Calculated properties

crystal	space group	case	method	remark	result
Ag9Ge2O8I	C2/m	N_{O} defect (site 3 of 3), substitution level 1/16	DFT-LDA	-	electronic DOS in a window of about ±0.4 eV centered on the Fermi energy 0.312 states/eV per atom
Ag-Cu-In compound Ag2CuIn	C2/m	-	r2SCAN+D3(BJ)-ATM	-	electronic DOS in a window of about ±0.4 eV centered on the Fermi energy 0.286 states/eV per atom
Pd-Cu compound PdCu4	C2/m	-	r2SCAN+rVV10	-	electronic DOS in a window of about ±0.4 eV centered on the Fermi energy 0.305 states/eV per atom
Ti-Nb-Mo compound TiNbMo5	Fmm2	Cr_{Mo} defect (site 4 of 5), dopant: Cr, 5%	r2SCAN meta-GGA	-	electronic DOS in a window of about ±0.4 eV centered on the Fermi energy 0.792 states/eV per atom
hafnium germanide (Hf3Ge2)	P4/mbm	Rh_{Ge} defect, substitution level 1/12	r2SCAN+SOC	-	electronic DOS in a window of about ±0.4 eV centered on the Fermi energy 0.645 states/eV per atom
Ir2VTe3Se3	Cm	-	N12	-	electronic DOS in a window of about ±0.4 eV centered on the Fermi energy 0.553 states/eV per atom; spin polarisation near the Fermi level 26.45 %; largest on-site spin moment 1.309 μ_B
Ti-Ir-Co-Al compound TiIrCoAl	F-43m	Ru_{Ir} defect, substitution level 1/8	AM05	-	electronic DOS in a window of about ±0.4 eV centered on the Fermi energy 0.533 states/eV per atom; spin polarisation near the Fermi level 35.69 %; total spin magnetic moment of the cell 7.06 μ_B; largest on-site spin moment 0.873 μ_B
zirconium palladium phosphide (Zr3Pd4P4)	Immm	neutral Pd_{Zr} defect (14-fold site), 33-atom host supercell	DFT (PBEsol)	-	electronic DOS in a window of about ±0.4 eV centered on the Fermi energy 0.400 states/eV per atom
La-Ru-Co-Ga compound La2Ru3CoGa4	P-4m2	neutral La_{i} defect, 30-atom host supercell	r2SCAN+rVV10	-	electronic DOS in a window of about ±0.4 eV centered on the Fermi energy 0.553 states/eV per atom; spin polarisation near the Fermi level -8.51 %; total spin magnetic moment of the cell 3.315 μ_B; largest on-site spin moment 1.586 μ_B
vanadium gold aluminum carbide (V4AuAlC2)	P-6m2	neutral v_{C} defect, 32-atom host supercell	r2SCAN+SOC	-	electronic DOS in a window of about ±0.4 eV centered on the Fermi energy 0.644 states/eV per atom
AlAg2TeSe4	P1	-	DFT-LDA	-	electronic DOS in a window of about ±0.4 eV centered on the Fermi energy 0.363 states/eV per atom
Sr2N2Cl	C2/c	-	HISS	-	electronic DOS in a window of about ±0.4 eV centered on the Fermi energy 0.135 states/eV per atom
δ-SnAu	P6_3/mmc	Ag_{Au} defect, dopant: Ag, 12.5%	r2SCAN meta-GGA	-	electronic DOS in a window of about ±0.4 eV centered on the Fermi energy 0.355 states/eV per atom
Fe2Co5Ge	Pbam	-	DFT (PBEsol)	doubtful: it relaxed to a cell whose proportions differ from the given one's by over 8%	electronic DOS in a window of about ±0.4 eV centered on the Fermi energy 0.993 states/eV per atom; spin polarisation near the Fermi level -13.14 %; largest on-site spin moment 2.563 μ_B
Ga3AlCo2Ir4Hf2Ti4	Fmm2	-	DFT (PBEsol)	-	electronic DOS in a window of about ±0.4 eV centered on the Fermi energy 0.741 states/eV per atom; ΔE_mix vs. P-4m2 Ti2HfIr2CoAl2 and P-4m2 Ti2HfIr2CoGa2 1.489 meV atom⁻¹
CuRa2PoO6	Fm-3m	neutral V_{Cu} defect, 40-atom host supercell	HSE06 hybrid DFT	-	electronic DOS in a window of about ±0.4 eV centered on the Fermi energy 0.254 states/eV per atom
Mg-Rh-Pd-Zn compound MgRhPdZn	F-43m	Ca_{Mg} defect, substitution level 1/8	DFT-LDA	-	electronic DOS in a window of about ±0.4 eV centered on the Fermi energy 0.300 states/eV per atom
Ca6ZnAl	C2/m	-	WC	-	electronic DOS in a window of about ±0.4 eV centered on the Fermi energy 0.833 states/eV per atom
calcium nickel silver carbide (Ca2NiAgC)	P4/mmm	-	DFT (PBEsol)	-	electronic DOS in a window of about ±0.4 eV centered on the Fermi energy 0.388 states/eV per atom
Sr5Si2As	I4/mcm	neutral Si vacancy, 32-atom cell	r2SCAN meta-GGA	-	electronic DOS in a window of about ±0.4 eV centered on the Fermi energy 0.387 states/eV per atom
magnesium copper tin sulfide (MgCuSnS4)	Imma	-	DFT-LDA	-	electronic DOS in a window of about ±0.4 eV centered on the Fermi energy 0.661 states/eV per atom
Ta-Mo compound Ta7Mo5	Cmmm	Hf_{Ta} defect (next to 8 Ta), substitution level 1/14	DFT (PBEsol)	-	electronic DOS in a window of about ±0.4 eV centered on the Fermi energy 0.849 states/eV per atom
Ba-Zn-Ga-Al compound BaZnGa2Al	I-4m2	neutral Ar_{i} defect, 25-atom host supercell	SOGGA	-	electronic DOS in a window of about ±0.4 eV centered on the Fermi energy 0.287 states/eV per atom
titanium platinum carbide (Ti7PtC5)	R-3m	intermediate pair	DFT (PBEsol)	-	electronic DOS in a window of about ±0.4 eV centered on the Fermi energy 0.521 states/eV per atom; E_int of the pair (< 0 for attraction) -0.266 eV
Ta-Nb-W-Mo compound TaNbW4Mo2	P-4m2	-	WC	-	electronic DOS in a window of about ±0.4 eV centered on the Fermi energy 0.439 states/eV per atom
ScCoNiGa	F-43m	neutral Co-on-Sc antisite, 32-atom cell	HISS	-	electronic DOS in a window of about ±0.4 eV centered on the Fermi energy 0.239 states/eV per atom; spin polarisation near the Fermi level 43.34 %; total spin magnetic moment of the cell 14.01 μ_B; largest on-site spin moment 2.293 μ_B
barium copper phosphide (Ba2Cu6P3)	P-62m	Sr_{Ba} defect, substitution level 1/6	DFT (PBEsol)	-	electronic DOS in a window of about ±0.4 eV centered on the Fermi energy 0.264 states/eV per atom
tetragonal YSi2	-	K_{Y} defect, dopant: K, 10%	DFT (PBEsol)	-	electronic DOS in a window of about ±0.4 eV centered on the Fermi energy 0.416 states/eV per atom
MnTiSrBaSe6	P3m1	-	TM	-	electronic DOS in a window of about ±0.4 eV centered on the Fermi energy 0.365 states/eV per atom; spin polarisation near the Fermi level 0.08 %; largest on-site spin moment 2.724 μ_B
moncheite (PtTe2)	-	-	MS1	-	electronic DOS in a window of about ±0.4 eV centered on the Fermi energy 0.383 states/eV per atom
titanium oxide (Ti2O3)	Immm	Zr_{Ti} defect, dopant: Zr, 7.14%	DFT-LDA	-	electronic DOS in a window of about ±0.4 eV centered on the Fermi energy 0.444 states/eV per atom
Ni-Sn-Bi compound Ni12Sn3Bi	P4/mmm	Zn_{Ni} defect (site 3 of 5), dopant: Zn, 8.33%	HSE06 hybrid DFT	-	electronic DOS in a window of about ±0.4 eV centered on the Fermi energy 0.423 states/eV per atom